Simulation summary

## Li2SnS2O (P1)
PBEsol results
density: 3.289 g/cc
average nearest-neighbor distance: 2.109 angstrom
length of lattice vector a: 5.852 angstrom
lattice constant b: 6.436 angstrom
lattice parameter c: 6.451 angstrom
avg. distance from O to its 4 NNs: 2.006 angstrom

## monoclinic bismuth disulfide (#12)
HSE06+D3 results
density: 6.269 g/cc
average nearest-neighbor distance: 2.408 angstrom
length of lattice vector a: 15.76 angstrom
lattice constant b: 4.015 angstrom
lattice parameter c: 11.50 angstrom
β angle of the conventional unit cell: 127.3 deg

## Li5Cu (Amm2)
r2SCAN results
density: 1.622 g/cc
average nearest-neighbor distance: 2.715 angstrom
length of lattice vector a: 4.663 angstrom
lattice constant b: 2.802 angstrom
lattice parameter c: 15.40 angstrom
avg. distance from Li to its 12 NNs: 2.900 angstrom

## monoclinic ordered Hf₀.₂₅Ti₀.₇₅RhSi (#6)
r2SCAN results
density: 7.981 g/cc
average nearest-neighbor distance: 2.486 angstrom
length of lattice vector a: 6.323 angstrom
lattice constant b: 3.829 angstrom
lattice parameter c: 7.270 angstrom
β angle of the conventional unit cell: 90.22 deg

## triclinic ordered PbSn₂ZnSe₀.₅S₃.₅ (#1)
PBEsol results
density: 5.668 g/cc
average nearest-neighbor distance: 2.495 angstrom
length of lattice vector a: 7.673 angstrom
lattice constant b: 7.674 angstrom
lattice parameter c: 7.832 angstrom
⟨d_NN⟩ for S: 2.392 angstrom

## tetragonal Mn₂Co₄PbSb (#123)
r2SCAN results
density: 10.28 g/cc
average nearest-neighbor distance: 2.588 angstrom
avg. distance from Pb to its 8 NNs: 2.643 angstrom
avg. distance from Sb to its 8 NNs: 2.570 angstrom

## HgZn2STeSe (Cm)
PBEsol results
density: 6.294 g/cc
average nearest-neighbor distance: 2.453 angstrom
length of lattice vector a: 21.66 angstrom
lattice constant b: 4.129 angstrom
lattice parameter c: 7.105 angstrom
β angle of the conventional unit cell: 108.8 deg

## monoclinic Y₄CoCuS₂ (#6)
r2SCAN results
density: 5.342 g/cc
average nearest-neighbor distance: 2.689 angstrom
avg. distance from Cu to its 2 NNs: 2.475 angstrom
avg. distance from Co to its 2 NNs: 2.475 angstrom

## Zr6AlGaN2 (Amm2)
r2SCAN results
density: 6.441 g/cc
average nearest-neighbor distance: 2.389 angstrom
length of lattice vector a: 8.913 angstrom
lattice constant b: 3.384 angstrom
lattice parameter c: 11.49 angstrom
avg. distance from Al to its 8 NNs: 2.905 angstrom

## orthorhombic Hf₂TaTiV₄Ge₄ (#38)
r2SCAN results
density: 9.498 g/cc
average nearest-neighbor distance: 2.610 angstrom
length of lattice vector a: 5.162 angstrom
lattice constant b: 5.161 angstrom
lattice parameter c: 14.17 angstrom
avg. distance from Ti to its 5 NNs: 2.674 angstrom

## Hf2PtS2TeSe3 (Cm)
r2SCAN+D3(BJ) results
density: 7.500 g/cc
average nearest-neighbor distance: 2.538 angstrom
length of lattice vector a: 14.18 angstrom
lattice constant b: 3.719 angstrom
lattice parameter c: 8.647 angstrom
β angle of the conventional unit cell: 107.8 deg

## TiTaCo2Al2Ni2 (Cm)
PBEsol results
density: 8.489 g/cc
average nearest-neighbor distance: 2.498 angstrom
length of lattice vector a: 7.353 angstrom
lattice constant b: 7.242 angstrom
lattice parameter c: 8.400 angstrom
β angle of the conventional unit cell: 115.0 deg

## orthorhombic Cr₂Co₂Ni₃Pt (#69)
PBEsol results
remark: doubtful
density: 10.89 g/cc
average nearest-neighbor distance: 2.505 angstrom
length of lattice vector a: 7.079 angstrom
lattice constant b: 7.094 angstrom
lattice parameter c: 7.204 angstrom
avg. distance from Pt to its 12 NNs: 2.519 angstrom

## monoclinic Co₂AuAgSn₄ (#12)
r2SCAN results
density: 9.599 g/cc
average nearest-neighbor distance: 2.614 angstrom
length of lattice vector a: 12.85 angstrom
lattice constant b: 4.088 angstrom
lattice parameter c: 7.089 angstrom
β angle of the conventional unit cell: 123.5 deg

## monoclinic Hf₇CrZn₄N₄ (#8)
r2SCAN results
density: 11.20 g/cc
average nearest-neighbor distance: 2.341 angstrom
length of lattice vector a: 27.71 angstrom
lattice constant b: 3.194 angstrom
lattice parameter c: 5.530 angstrom
β angle of the conventional unit cell: 101.2 deg

## triclinic ordered KInI₂.₅Br₀.₅ (#1)
HSE06 results
density: 3.823 g/cc
average nearest-neighbor distance: 3.025 angstrom
length of lattice vector a: 8.304 angstrom
lattice constant b: 8.427 angstrom
lattice parameter c: 8.623 angstrom
avg. distance from I to its 4 NNs: 3.396 angstrom